At the transition-state theory on optB88-vdW//r2SCAN+rVV10 (no better than guessing on published processes) level, the initial uptake of tricarbonyl(trimethylenemethane)ruthenium after the inhibitor 3-hexyne (100 Pa; a full layer wherever it stays) on clean (001) surface of C54-phase TiSi<sub>2</sub> compared with an amorphous SiO<sub>2</sub> surface bearing 4.1 OH/nm² (precursor at 10 Pa) (remark: r2SCAN+rVV10 missed its lab check on sticking probabilities; first steps on ideal surfaces, not a film's selectivity; one patch of a glass that a learned potential made; the limits are for a further step that takes 1 s or no time; the reference surface relaxed to a lower form; the slab has a lower form; this approach missed its lab check on selectivity; uptake on TiSi2(001) is rough) shows a log₁₀ of uptake rate on TiSi<sub>2</sub>(001) over SiO<sub>2</sub> (lower limit, 150 °C) of -15.7, a log₁₀ of uptake rate on TiSi<sub>2</sub>(001) over SiO<sub>2</sub> (lower limit, 250 °C) of -15.5, a log₁₀ of uptake rate on TiSi<sub>2</sub>(001) over SiO<sub>2</sub> (lower limit, 350 °C) of -15.2, an upper limit of lg(R_TiSi<sub>2</sub>(001)/R_SiO<sub>2</sub>) at T = 150 °C of -12.7, an upper limit of lg(R_TiSi<sub>2</sub>(001)/R_SiO<sub>2</sub>) at T = 250 °C of -8.3 and an upper limit of lg(R_TiSi<sub>2</sub>(001)/R_SiO<sub>2</sub>) at T = 350 °C of -5.0.